## rutile GeO2 (space group P42/mnm), vacancy of Ge next to a vacancy of O, charge -1, spin 1/2, about Cs symmetry, nucleus: Ge with 6 O at 1.78 to 1.95 Å, 3.34 Å from the atom with the most spin, mean of 2 alike
HSE06 results
quadrupole coupling eQVzz/h of ⁷³Ge: 43.9 MHz
field-gradient asymmetry η: 0.50
net spin on the atom (in its Voronoi cell): -0.001 electrons